Calculated properties

Task: estimate the r2SCAN+rVV10 result for a neutral missing Pd atom (V$_{Pd}$) in trigonal PdK$_{2}$C$_{2}$ (P$\bar{3}$m1, no. 164) (30-atom supercell, referenced to the pure elements).
Answer: defect formation energy 1.5 eV